r²SCAN gives hexagonal Sr<sub>2</sub>CaH<sub>6</sub> (P-62m) a rigidity modulus of 34 GPa and a modulus of elasticity of 82 GPa.
r²SCAN predicts that hexagonal NbMn<sub>4</sub>Rh<sub>3</sub> (P-6m2) has a rigidity modulus of 48 GPa and a modulus of elasticity of 130 GPa.
r²SCAN+U gives monoclinic Mg<sub>11</sub>V<sub>5</sub>O<sub>16</sub> (Pm) a rigidity modulus of 125 GPa and a modulus of elasticity of 301 GPa.
r²SCAN gives orthorhombic TcMn<sub>2</sub>B (Cmcm) a rigidity modulus of 124 GPa and a modulus of elasticity of 304 GPa.
r²SCAN predicts that monoclinic Li<sub>3</sub>C<sub>2</sub>Br (Cm) has a rigidity modulus of 8 GPa and a modulus of elasticity of 22 GPa.
r²SCAN+U gives rhombohedral CuNbO<sub>3</sub> (R3c) a rigidity modulus of 42 GPa and a modulus of elasticity of 115 GPa.
r²SCAN predicts that cubic Zn<sub>4</sub>Te<sub>3</sub>Se (P-43m) has a rigidity modulus of 26 GPa and a modulus of elasticity of 67 GPa.
r²SCAN gives tetragonal MnTiNbN<sub>2</sub> (P4/nmm) a rigidity modulus of 137 GPa and a modulus of elasticity of 343 GPa.